DFT results

compound	space group	case	theory	result
Al<sub>4</sub>CdSb<sub>4</sub>Se	R3m	-	mBEEF	m<sub>h</sub>* (harmonic average over directions) 0.242 m_e
delafossite CuInO2	R-3m	-	optB86b-vdW	theoretical electronic band gap 0.47 eV
ordered BeSn<sub>0.5</sub>Ge<sub>0.5</sub>P<sub>0.5</sub>As<sub>1.5</sub>	P1	at 0.5 GPa	r2SCAN	electron effective mass m* 0.32 m_e
AgAlO<sub>4</sub>Ti	I-4	-	r2SCAN	electron effective mass m* 0.99 m_e
1T-S<sub>2</sub>V	-	-	PBEsol+DMFT	maximum dynamically screened moment of a d shell in the paramagnetic state 0.365 Bohr magnetons; highest instantaneous on-site magnetic moment of the d electrons 1.807 Bohr magnetons; quasi-particle mass in units of the bare band mass 1.367
V2Au	C2/m	-	PBEsol	electronic DOS in a window of about ±0.2 eV centered on the Fermi energy 0.986 states/eV per atom; VRH shear modulus G 62.35 GPa; Young's modulus (Voigt–Reuss–Hill average) 168.7 GPa; Poisson's ratio (Hill) 0.353; polycrystalline P-wave velocity 4.873 km s⁻¹; aggregate shear-wave velocity V<sub>S</sub> 2.322 km s⁻¹
MgGeO2	I4mm	-	HSE06+D3(BJ)	V/N 14.2 A^3/atom
Pb<sub>4</sub>Se<sub>2</sub>SnTe<sub>3</sub>	Imm2	+4.5% biaxial strain in the (010) plane, other dimensions held	WC	electron effective mass m* 0.16 m_e